First-principles data

Within DFT-r2SCAN, orthorhombic Sc3Al2GaN6 [Pmm2, No. 25] is found to have a mean electron mass of 0.39 m_e.

monoclinic ordered Cd0.75Zn0.25Se0.5Te0.5 [Cm, No. 8] (-3% uniaxial strain along [001]) was studied in GLLB-SC, where its mean electron mass equals 0.09 m_e.

Within DFT-PBE, orthorhombic NaLaTi2O6 [Pmm2, No. 25] (at 2.5 GPa) (remark: doubtful) is found to have a mean electron mass of 0.57 m_e.

tetragonal ordered CuAl0.5In0.5Te2 [I-4, No. 82] was studied in DFT-PBEsol, where its mean electron mass equals 0.06 m_e.

perovskite MgGeO3 [Pnma] (+3% uniaxial strain along [001]) was studied in DFT-PBEsol, where its mean electron mass equals 0.37 m_e.

rhombohedral ordered Ga1.5Al0.5O3 [R32, No. 155] was studied in DFT-PBEsol, where its mean electron mass equals 0.27 m_e.

Within revPBE+D3, rhombohedral CdInAlO4 [R3m, No. 160] (-1.6% biaxial strain in the (11-20) plane) is found to have a mean electron mass of 0.24 m_e.

hexagonal SiO2 [P6222, No. 180] (+3% uniaxial strain along [0001]) was studied in TPSS, where its mean electron mass equals 0.54 m_e. Experimentally, SiO2 (amorphous) has an electron mass of 0.5 m_e (film, tunnelling effective mass, thermally grown thin oxide, Fowler-Nordheim tunnelling).